Task: estimate the optB86b-vdW on r²SCAN geometries result for dissolved Re in ZrSi2 [Cmcm] (rich limits set by the pure elements or spontaneous vacancies, ignoring other compounds) (remark: the same calculation in r2SCAN missed its lab check; this route is in doubt).
Answer: equilibrium activation energy for diffusion by the Zr vacancy mechanism, relative to its most stable site (Zr-rich limit) 9.64 eV and activation energy for Zr-vacancy-mediated diffusion at equilibrium under Si-rich conditions, referenced to the most stable site 5.62 eV

Q: What does r2SCAN give for solute Mg atoms in zirconium diboride [P6/mmm, no. 191] (chemical potentials bounded by the elemental phases or spontaneous vacancy formation, competing compounds not considered) (remark: this method missed its lab check; may not be converged with the cell's size; this route is in doubt)?
A: The equilibrium activation energy for diffusion by the Zr vacancy mechanism, relative to its most stable site (Zr-rich limit) is 10.78 eV and the activation energy for Zr-vacancy-mediated diffusion at equilibrium under B-rich conditions, referenced to the most stable site is 7.58 eV.

Task: estimate the RPBE on r²SCAN geometries result for solute Ir atoms in zirconium carbide [Fm-3m, no. 225] (chemical potentials bounded by the elemental phases or spontaneous vacancy formation, competing compounds not considered) (remark: the same calculation in r2SCAN missed its lab check; this route is in doubt).
Answer: equilibrium activation energy for diffusion by the Zr vacancy mechanism, relative to its most stable site (Zr-rich limit) 9.37 eV and activation energy for Zr-vacancy-mediated diffusion at equilibrium under C-rich conditions, referenced to the most stable site 8.49 eV